Task: estimate the the study of a defect in DD-RSH-CAM (with r2SCAN+rVV10's lattice and size correction) result for interstitial S in wurtzite ZnTe (P63mc).
Answer: depth of the defect donor level below the conduction band edge (DD-RSH-CAM functional) 2.67 eV, defect acceptor ionization energy E_A − E_V from DD-RSH-CAM 1.90 eV and distance of the deepest charge transition level from the closer band edge, calculated with DD-RSH-CAM 0.92 eV

Q: What does r2SCAN+rVV10 give for RbZnBr3 (C2/c)?
A: The heat of formation is -1.4 eV atom⁻¹.

Q: What does r2SCAN+rVV10 give for the (102) surface of Ca3AlAs3 (Pnma)?
A: The surface formation energy is 0.9 J/m^2.

Task: estimate the r2SCAN result for a neutral Ca vacancy in Ca2Pd6Sb (R-3m).
Answer: M_tot(with vacancy) − M_tot(pristine) 0.00 Bohr magnetons

Q: What does the study of a defect (r2SCAN, along one configuration coordinate) give for Nb-site Hf (HfNb) in rhombohedral Nb7TaLi8O24 (R3)?
A: The defect luminescence FWHM at room temperature is 0.71 eV and the HR factor of the defect is 23.8.

Task: estimate the the study of doping limits (r2SCAN+rVV10, against HSE06's band edges) result for orthorhombic InZnAsSe (Pmn21).
Answer: E_pin(p-type) − E_VBM -0.12 eV, E_CBM − E_pin for n-type doping -0.12 eV and lower of the n-type and p-type doping limits -0.12 eV

Task: estimate the r2SCAN result for orthorhombic In3Au3Ba(001) surface (Pmmn) (remark: on the Ba side of (001), N next to Ba, H to Au).
Answer: dissociative chemisorption energy of NH3 with fragments on neighbouring sites at the r²SCAN level -0.51 eV

Q: What does r2SCAN+rVV10 give for rhombohedral Mg2P2Se6 (R-3)?
A: The heat of formation is -0.7 eV atom⁻¹.

Q: What does r2SCAN, for its lowest face give for tetragonal Al5FeMn4 (P4/mmm)?
A: The surface formation energy per unit area is 1.57 J/m^2 and the Φ is 4.62 eV.

Task: estimate the r2SCAN result for cubic GaSr3O (Pm-3m).
Answer: total magnetic moment per atom 0.0 μB per atom

Q: What does r2SCAN give for CoFeTi4S8 (P-1)?
A: The maximum on-site magnetic moment is 3.02 Bohr magnetons, the magnetization is 0.17 T, the absolute spin polarisation at the Fermi level is 58 % and the energy of the lowest non-ferromagnetic order relative to the ferromagnetic state is 12 meV per magnetic atom.

Q: What does r2SCAN+rVV10 give for orthorhombic SnGaZnSb3 (Imm2)?
A: The bulk modulus B_0 is 51 GPa.

Task: estimate the RPA, on RPBE's structures result for tetragonal TlPd5Se(001) surface (P4/mmm).
Answer: RPA adsorption energy of OH 0.73 eV, RPA adsorption energy of O 1.86 eV and RPA adsorption energy of O relative to that of OH 1.12 eV

Task: estimate the r2SCANh result for In8As7P (F-43m).
Answer: theoretical VBM–CBM gap 0.6 eV

Q: What does r2SCAN+rVV10 give for tetragonal In2CuAgSe4(102) surface (I-4)?
A: The surface formation energy is 0.5 J/m^2.

Q: What does r2SCAN give for the (221) surface of AcIr2Zn4 (P42/mnm)?
A: The surface formation energy is 1.3 J/m^2.

Q: What does a search for hops corrected in HSE06 (with a learned potential, which alone relaxed some or all structures) give for hexagonal AlInO3 (P63/mmc) (remark: here with no correction for the supercell's size)?
A: The HSE06 migration energy for three-dimensional vacancy-mediated O diffusion is 1.63 eV.

Q: What does r2SCAN+rVV10 give for monoclinic Mg3Na2F8 (C2/m)?
A: The heat of formation is -3.6 eV atom⁻¹.

Q: What does r2SCAN+U give for trigonal CrScTeO6 (P-31c)?
A: The theoretical lowest direct bandgap is 2.85 eV.

Q: What does r2SCANh give for SrAs2 (P21/m)?
A: The V/N is 26 Å³/atom.

Q: What does r2SCAN give for monoclinic Ga3Fe7(510) surface (C2/m)?
A: The vacuum work function is 4.7 eV.

Task: estimate the r2SCAN result for monoclinic Ge5Te6 (C2).
Answer: heat of formation 0.0 eV atom⁻¹

Q: What does r2SCAN give for a neutral missing Pt atom (VPt) in orthorhombic Pt3Ge2 (Pnma) (Pt-rich)?
A: The formation enthalpy is 0.8 eV.

Task: estimate the r2SCAN+U result for triclinic Sr4Mg3CdCo4P8O32 (P1).
Answer: density 4.11 g/cm³ and formation energy ΔE_cp relative to the most competing phases 6 meV atom⁻¹